crystal, space group, case, theory, remark, total spin moment ms of the cell [μB], maximum spin magnetic moment on a single atom [μB]
MgZnAl4O8, "I-4m2, No. 119", "Pb_Al, 1/8 substitution", DFT-PBE, doubtful, 0.175, 0.045
ordered Ge1.5Si1.5N4, "P-6, No. 174", "V_Si (q = 0), cell size N_atoms = 28", RPBE, "doubtful: the moment doesn't fit the electron count, so bands are partly filled on this k-mesh", 3.536, 0.940
ordered In0.5Al0.5Sb, "P3m1, No. 156", "Al_Sb (q = 0) (next to 1 Al and 3 In), cell size N_atoms = 36", DFT (LDA), -, 0.004, 0.000
GeCS4, "I-4, No. 82", "In_Ge, 1/5 substitution", WC, "doubtful: the moment doesn't fit the electron count, so bands are partly filled on this k-mesh", 0.623, 0.047
Al2AsPO8, "I-4, No. 82", "V_Al (q = 0), cell size N_atoms = 24", DFT-PBEsol, -, 2.997, 0.622
InGaS2, P-6m2, "neutral Ga vacancy, 32-atom cell", DFT (LDA), doubtful, 0.035, 0.003
Sr3Mg5AlSb6, C2/m, close pair, DFT (r2SCAN), doubtful, 0.449, 0.022
ordered MoS0.25Se1.75, "P3m1, No. 156", "Se_Mo (q = 0) (site 1 of 4), cell size N_atoms = 36", DFT (LDA), -, 0.000, 0.001
HfNCl, -, "Nb substituting for Hf in a sheet, 1 in 8", hybrid DFT (HSE06), doubtful, 0.500, 0.167
ordered Sn0.5Si0.5O2, "P-42_1m, No. 113", "V_Sn (q = 0), cell size N_atoms = 24", PBEsol+D3, -, 3.927, 0.513
WO3, "Cmcm, No. 63", "F_O (next to 2 W), doped with 8.33% fluorine", DFT-PBEsol, doubtful, 0.022, 0.005
Si2GeN4, "P2_1/m, No. 11", "S_N (site 2 of 4), 1/16 substitution", DFT-PBEsol, "doubtful: the moment doesn't fit the electron count, so bands are partly filled on this k-mesh", 0.833, 0.072
ordered Hf0.5Ti0.5S2, "Cmmm, No. 65", "vanadium substituting for hafnium, 1/4 substitution", hybrid DFT (HSE06), -, 1, 1.203
ordered Ge0.5Si2.5N4, "Pm, No. 6", "Al_Si (site 4 of 5), 1/10 substitution", DFT (LDA), "doubtful: the moment doesn't fit the electron count, so bands are partly filled on this k-mesh", 0.627, 0.166
ordered Sc0.5Ga0.5N, "P3m1, No. 156", "V_Ga (q = 0), cell size N_atoms = 36", AM05, -, 3, 0.666
SnSSe, "C2/m, No. 12", "Nb_Sn (next to 2 S and 4 Se), doped with 12.5% niobium", vdW-DF-C09, "doubtful: the moment doesn't fit the electron count, so bands are partly filled on this k-mesh", 0.550, 0.257